Crystal & Symmetry & System & Method & Remark & Result \\
\hline
Nb$_5$VCoRh & No. 25 & - & DFT-r2SCAN & - & mean density of states in a window of roughly ±0.4 eV centred on E$_F$ 0.925 states/eV per atom; Hill-averaged shear modulus G$_H$ 91.47 GPa; Young's modulus (Voigt–Reuss–Hill average) 239.4 GPa; Nb$_6$CoRh–V$_6$CoRh mixing energy (Pm$\bar{3}$ endmembers as reference) 31.02 meV per atom; VRH Poisson's ratio 0.309; longitudinal wave velocity of the polycrystalline aggregate 6.138 km/s \\
ZrSi$_2$ & No. 15 & Sn incorporated on the Zr sublattice, 1 in 10 & DFT (LDA) & - & mean density of states in a window of roughly ±0.4 eV centred on E$_F$ 0.256 states/eV per atom \\
Co$_2$AuAgSn$_4$ & No. 10 & neutral antisite Co on the Sn sublattice (next to 2 Ag, 1 Au, 3 Co and 3 Sn), 32-atom cell & DFT-r2SCAN & doubtful: the cells may be in different spin or electronic states, so their differences needn't come from the stated change & mean density of states in a window of roughly ±0.4 eV centred on E$_F$ 0.580 states/eV per atom; spin polarization near the Fermi level -7.06 %; M$_{tot}$ per cell 4.077 μ_B \\
Ti$_2$Mo$_4$Si$_5$ & No. 15 & - & BEEF-vdW & - & mean density of states in a window of roughly ±0.4 eV centred on E$_F$ 0.644 states/eV per atom \\